compound	space group	system	functional	remark	substitutional energy [eV]
trigonal hafnium zirconium titanium nitride (HfZrTiN₃)	No. 156	As(N) defect (next to 3 Hf and 3 Zr), 1 in 12	MACE-MPA-0 (machine-learned potential)	-	4.63
trigonal intermetallic AuAg₅	No. 164	Cd(Ag) defect (site 2 of 3), 1 in 20	PET-OMat-S (machine-learned potential)	-	-0.27
trigonal tantalum molybdenum nitride (TaMoN₂)	No. 143	In(Mo) defect (site 2 of 3), 1 in 9	PET-OMat-S (machine-learned potential)	-	2.69
trigonal platinum germanide (Pt₂Ge)	No. 157	Ga(Ge) defect (site 2 of 2), 1 in 9	PBE	-	-0.32
hexagonal WSi2	P6222	Nb substituting for W, 1 in 9	optB88-vdW	doubtful: it includes the strain energy of another functional's geometry	-1.07
tetragonal scandium indium nitride (Sc₂InN₃)	No. 139	C(N) defect (next to 4 In and 2 Sc), 1 in 15	MACE-MPA-0+D3(BJ) (machine-learned potential)	-	2.77
Ga2NP	P3m1	S substituting for N, 1 in 9	PET-OMat-S (machine-learned potential)	-	-1.18
tetragonal barium platinum sulfide (BaPt₂S₃)	No. 92	Y(Ba) defect, 1 in 4	PBEsol	doubtful: it includes the strain energy of another functional's geometry	1.95
trigonal Sn₃SSe₅	No. 156	I(S) defect, 1 in 4	PET-OMat-S+D3(BJ) (machine-learned potential)	-	-0.03
defect chalcopyrite CdIn₂Te₄	-	Sb(Cd) defect, 1 in 5	r²SCAN	doubtful	2.75
Rb2ClI	P4/mmm	S substituting for Cl, 1 in 8	PBEsol	-	3.15
orthorhombic lead zirconium titanium oxide (Pb₂ZrTiO₆)	No. 25	F(O) defect (next to 2 Ti), 1 in 24	SevenNet-l3i5+D3(BJ) (machine-learned potential)	-	-0.75
IrCuAl4	I422	Cd substituting for Al, 1 in 16	PBEsol	-	0.92
trigonal ordered Sn₀.₂Si₀.₈C	No. 156	In(Sn) defect, 1 in 4	PET-OMat-S (machine-learned potential)	-	0.82
rhombohedral cadmium titanium tin oxide (Cd₂TiSnO₆)	No. 146	In(Cd) defect (site 1 of 2), 1 in 8	PET-OMAD-S (machine-learned potential)	-	-0.65
TaMoSe4	P-6m2	Sb substituting for Ta, 1 in 4	LAK	doubtful: it includes the strain energy of another functional's geometry	4.16
fcc Cu	-	Co(Cu) defect, 1 in 27	PBE	doubtful: it includes the strain energy of another functional's geometry	0.70
rhombohedral rubidium cadmium arsenide (RbCd₄As₃)	No. 166	P(As) defect (8-fold site), 1 in 12	PBEsol	-	0.15
monoclinic indium gallium aluminum phosphide (InGaAl₂P₄)	No. 6	Sn(In) defect, 1 in 4	revPBE+D3(BJ)	doubtful: it includes the strain energy of another functional's geometry	0.98
tetragonal niobium phosphide (NbP)	No. 109	W(Nb) defect, 1 in 18	r²SCAN	doubtful	1.17
4H-ZnS	No. 186	Au(Zn) defect (site 1 of 2), 1 in 16	PBEsol	doubtful: it includes the strain energy of another functional's geometry	2.62
InGa2AlO6	R3	Hg substituting for In, 1 in 4	PBE	-	4.80
tetragonal ordered CdSe₀.₅Te₀.₅	No. 115	P(Te) defect, under -2.4% of biaxial strain in the (001) plane, 1 in 8	PET-OMat-S (machine-learned potential)	-	1.02
cubic intermetallic InSn	No. 221	Zn(In) defect, 1 in 16	revPBE+D3(BJ)	doubtful: it includes the strain energy of another functional's geometry	0.42